PET-MAD-S 1.6 (machine-learned potential) gives TlGaCl5F (P1, No. 1) an enthalpy of formation of -1.22 eV/atom. rVV10 predicts that ZrPtSe2Te2 (Pm, No. 6) has a mean atomic volume of 26.3 Å³/atom. GGA-PBEsol predicts that Ca3Ga2As4 (C2/c, No. 15) (remark: doubtful) has a static εr of 22.5. SG4 predicts that CdLa3O (Pm-3m, No. 221) has a theoretical VBM–CBM gap of 0.00 eV. SevenNet-0 (machine-learned potential) predicts that CaO3 (Aea2, No. 41) (+1.5% (001) biaxial strain, out-of-plane dimension fixed) has an E(ε) − E(0) of 2.953 meV atom⁻¹ and a half-trace of the in-plane stress tensor (compression negative) of 2.386 GPa. MS1 predicts that CaMg5Sb4 (P-3m1) has a hole effective mass (harmonic mean over directions) of 0.221 m_0. HSE gives MgIn2S4 (I-42m, No. 121) (constrained to the MgIn2Se4 lattice) a theoretical minimum direct band gap of 2.457 eV. r²SCAN gives BiSbV2O8 (P2, No. 3) (+4.5% isotropic strain within the (100) plane) an E(ε) − E(0) of 10.79 meV atom⁻¹ and a half-trace of the in-plane stress tensor (compression negative) of 2.066 GPa. AK13 gives Sc2Se2Te (Immm, No. 71) (under 2 GPa) a theoretical minimum direct band gap of 1.707 eV. MACE-MPA-0 (machine-learned potential) predicts that CaInI3 (Cmcm) has a mean atomic volume of 41.3 Å³/atom. HSE predicts that GaAl3As3Sb (P3m1) (-1.2% biaxial strain in the (0001) plane) has a theoretical VBM–CBM gap of 0.95 eV. r2SCAN+D3(BJ) predicts that Pt3SeS3Te2 (P3m1) has a mean atomic volume of 20.5 Å³/atom. r²SCAN predicts that CsPbInCl6 (P312) (-2.4% uniaxial strain along [11-20], other dimensions held) (remark: without LO-TO splitting) has a highest Γ-point phonon frequency of 265 cm⁻¹. PET-OMat-S (machine-learned potential) gives NiCu2Al3 (P-3m1, No. 164) an arithmetic mean of the Voigt and Reuss shear moduli of 44.63 GPa, a VRH-averaged elastic modulus E of 120.5 GPa, a C11 of 226.8 GPa, a C12 of 101.1 GPa, a C13 of 72.35 GPa and a C33 of 253.4 GPa. HSE gives CsAuCdSe2 (Cmme, No. 67) (+1.5% isotropic strain within the (001) plane) a theoretical VBM–CBM gap of 2.69 eV. GGA-PBEsol gives CuBiHfS4 (Imma, No. 74) a θD^el of 268.7 K. r²SCAN predicts that ZrNb3Al2C2 (P3m1, No. 156) has a mean atomic volume of 15.2 Å³/atom. vdW-DF3-opt2 gives InGaTe (P3m1) (+2% uniaxial strain along [0001]) a theoretical VBM–CBM gap of 0.00 eV. HSE predicts that Ag3TeO4F (P-43m, No. 215) has a mean atomic volume of 16.3 Å³/atom. PET-MAD-S 1.6 (machine-learned potential) predicts that KCaSb (P4/nmm, No. 129) has a bulk modulus of 20 GPa. GGA-PBEsol predicts that SrAcAlO4 (I4mm, No. 107) has a bulk modulus of 151 GPa. GGA-PBEsol gives Ba2CaSnTe4 (P2/m, No. 10) a bulk modulus of 37 GPa. GGA-PBEsol predicts that CuInI4 (I-4, No. 82) has an electron effective mass m* of 0.32 m_0. MN15-L predicts that Sn2PtSSe5 (P3m1) (at 4 GPa) has a theoretical VBM–CBM gap of 0.27 eV.